First-principles data

gaseous TaCl2I, name: dichloroiodotantalum / binary-encounter-Bethe (BEB) theory on Hartree-Fock orbitals with an ωB97M-V threshold (remark: not checked against measurements; Hartree-Fock's electronic state may differ from DFT's; a ground state's spin is unsure) / total electron-impact ionization cross section at 8 eV 0.0469 Å² / total electron-impact ionization cross section at 10 eV 0.312 Å² / total electron-impact ionization cross section at 12 eV 1.06 Å² / total electron-impact ionization cross section at 15 eV 3.21 Å² / total electron-impact ionization cross section at 20 eV 7.24 Å² / total electron-impact ionization cross section at 30 eV 11.9 Å²